Calculated properties

N2 Se1 Zr2 in P63/mmc by DFT-HSE06 → computed lowest direct band-gap energy E_dir 2.480 eV
Sc2Co6B in Fm-3m, neutral Sc vacancy, 36-atom cell by DFT-r2SCAN → average outward relaxation of the first-neighbor shell around the defect -0.150 angstrom, largest displacement of a host atom 0.150 angstrom
YCo4Ni8 intermetallic in C2/m, Y(Co) (q = 0) defect, 26-atom simulation cell by DFT-PBEsol → near-Fermi-level density of states (DOS, window half-width ≈ 0.4 eV) 1.290 states/eV per atom, DOS spin polarization near EF -52.12 %, cell spin magnetic moment 15.56 μ_B, largest on-site spin moment 1.565 μ_B
TaMo3 intermetallic in C2/m, (100) facet, 7.9 Å thick film by DFT-r2SCAN → mean nearest-neighbour (NN) spacing 2.581 angstrom, film thickness measured between the outermost atomic centers 6.256 angstrom, separation of the closest pair of atoms 2.433 angstrom
S2 Sb6 Se2 Te5 in C2/m by rVV10 → volume 31.3 Å³ per atom
CsGaSe2 in C2/c, neutral Ga vacancy, 32-atom cell by Hartree-Fock → cell spin magnetic moment 1 μ_B, largest on-site spin moment 0.352 μ_B
KLiHgF6 (potassium lithium mercury fluoride) in P312, (11-20) facet, 5.4 Å thick film by vdW-DF-cx → conduction band minimum below the vacuum level 7.55 eV
Zr6GaBi intermetallic in Pm-3, Y(Zr) defect, 1-in-24 replacement by DFT-PBEsol → ΔE_sub 0.28 eV
EuCoO3 (europium cobalt oxide) in Pnma, (001) facet, 10.5 Å thick film by DFT-HSE06 → E_vac − E_VBM 6.67 eV
chalcopyrite MgSiAs2 in I-42d, Zn(Si) defect, 1-in-10 replacement by r2SCAN+rVV10 (remark: doubtful: it includes the strain energy of another functional's geometry) → ΔE_sub 1.65 eV
SnGa2O4 in Ama2, N substituting for O (site 1 of 3), 1 in 24 by DFT-r2SCAN → cell parameter a 8.402 angstrom, lattice constant b 9.575 angstrom, lattice parameter c 5.158 angstrom, mean distance between the dopant and its 2 nearest neighbours 1.910 angstrom, volume change per atom -0.619 %
ZrPtZnIn in F-43m by SevenNet-l3i5 (machine-learned potential) → lowest ω_opt(Γ) (< 0 if imaginary) 66.71 1/cm